- an antiparallel bilayer of SnSe2 midway between AbC AcB and AbC BaC stacking, under a vertical pressure of 2 GPa, sites lettered from the bottom, anions in capitals: r2SCAN+rVV10 (remark: not checked against measurements) total energy (enthalpy) minus that of the AbC AcB stacking 41.09 meV per unit cell, interlayer distance between facing atomic planes 2.934 Å
- antiparallel bilayer of PtS2 with its upper layer shifted 1/6 of the cell's long diagonal from AbC CbA stacking, under a vertical pressure of 8 GPa, sites lettered from the bottom, anions in capitals, AbC AcB is at 1/3: r2SCAN+rVV10 (remark: not checked against measurements) total energy (enthalpy) minus that of the AbC AcB stacking 293.63 meV per unit cell, interlayer distance between facing atomic planes 2.739 Å, potential step (top vacuum minus bottom vacuum) 49.7 mV